Computed values

| Compound | Symmetry | System | Theory | Remark | Bader charge of H [e] | Bader volume of H [Å³] |
|---|---|---|---|---|---|---|
| hexagonal NbB2 (niobium boride) | P6/mmm | H bound to the B vacancy, H next to 1 B | r2SCAN | the real crystal is probably full of vacancies, unlike this ideal one | -0.53 | 3.9 |